Calculated properties

Calculations on HfGe [Pnma, orthorhombic] with SCAN yield an electronic DOS in a window of about ±0.4 eV centered on the Fermi energy of 0.273 states/eV per atom. With MS-B86bl, we obtain for W2TiMoSe8 [Pmm2, orthorhombic] (under +0.75% shear between [010] and [100]) an electronic DOS in a window of about ±0.4 eV centered on the Fermi energy of 0.321 states/eV per atom. Calculations on Zr2As2TeSe [Imm2, orthorhombic] with LAK yield an electronic DOS in a window of about ±0.4 eV centered on the Fermi energy of 0.190 states/eV per atom. Calculations on SrAgF4 [I4/mcm] with r²SCAN yield an electronic DOS in a window of about ±0.4 eV centered on the Fermi energy of 0.452 states/eV per atom.